First-principles data

BaSe$_3$ (C2/m, #12)
functional: r2SCAN
remark: doubtful
total-energy difference E − E_P$\bar{4}$21m: 93.64 meV atom⁻¹